Computed values

Compound	Symmetry	System	Functional	Remark	Result
Cs2CaH4	I4/mmm	-	r2SCAN meta-GGA	-	average on-site IFC (Cs) 26 N/m; average on-site IFC (Ca) 93 N/m; average on-site IFC (H) 31 N/m
A15 V3Pt	Pm-3n	-	r2SCAN meta-GGA	-	rms atomic displacement of vanadium per Cartesian direction at 0 K 0.040 Å; rms atomic displacement of platinum per Cartesian direction at 0 K 0.028 Å
MgCaTe₂	#166	-	r2SCAN with spin–orbit coupling	-	intrinsic electron or hole concentration at 900 K 5.1e+14 per cm³
NaTmS₂O₈	#11	temperature: 300 K	r2SCAN meta-GGA	-	wavenumber below which modes carry 50% of the heat in a polycrystal with 100 nm grains 59 cm-1; wavenumber below which modes carry 90% of the heat in a polycrystal with 100 nm grains 263 cm-1
Cd2V2O7	C2/m	-	HSE06 hybrid DFT	-	ion-clamped dielectric constant 3.97; n 1.99; birefringence Δn 0.035; sub-gap reflectivity R 0.110; αe 18.4 Å³ per formula unit
BiY₂O₂	#139	temperature: 600 K	r2SCAN meta-GGA	-	median mean free path of heat-carrying phonons 2.0 nm; median phonon group velocity (heat-carrying modes) 2.5 km s⁻¹; thermal-conductivity-weighted median phonon lifetime 0.74 ps
ScInP₂O₈	#119	-	r2SCAN meta-GGA	signs depend on the cell's orientation	second harmonic generation (SHG) coefficient d31 1.41 pm/V
ScSbSe₃	#11	-	r2SCAN with spin–orbit coupling	The undoped crystal's own electrons and holes change the coefficient by 10 μV/K or more up to 10¹⁸ per cm³ at 900 K, and the second set's often at heavier doping and lower temperature too. Those values hang on the gap, and on giving electrons and holes the same relaxation time. r2SCAN usually makes a gap too narrow. HSE06 gives these bands a gap of 1.08 eV	intrinsic Seebeck coefficient at 600 K 127 μV/K; intrinsic Seebeck coefficient at 900 K 102 μV/K